{"compound": "Ag1 Cl6 Cs1 Fr1 Ga1", "space_group": "F-43m", "method": "DFT (r2SCAN)", "density [g/cm^3]": 4.514, "⟨dNN⟩ [Å]": 2.687, "unit-cell edge length a [Å]": 10.32, "⟨dNN⟩ (Ga site, 6-fold coordination) [Å]": 2.401}
{"compound": "Hf1 I6 Rb2", "space_group": "R-3", "method": "r2SCAN+D3(BJ)", "density [g/cm^3]": 4.842, "⟨dNN⟩ [Å]": 3.042, "unit-cell edge length a [Å]": 8.195, "c lattice constant [Å]": 19.65, "⟨dNN⟩ (Rb site, 6-fold coordination) [Å]": 3.891}
{"compound": "Cu1 Ga2 Ni1", "space_group": "I-4m2", "method": "DFT (r2SCAN)", "density [g/cm^3]": 8.658, "⟨dNN⟩ [Å]": 2.551, "unit-cell edge length a [Å]": 3.607, "c lattice constant [Å]": 7.714, "⟨dNN⟩ (Ni site, 12-fold coordination) [Å]": 2.611}
{"compound": "CrPb2", "space_group": "P6222", "method": "DFT (r2SCAN)", "remark": "not the ground state", "density [g/cm^3]": 9.949, "⟨dNN⟩ [Å]": 3.216, "unit-cell edge length a [Å]": 5.638, "c lattice constant [Å]": 8.485, "⟨dNN⟩ (Pb site, 10-fold coordination) [Å]": 3.260}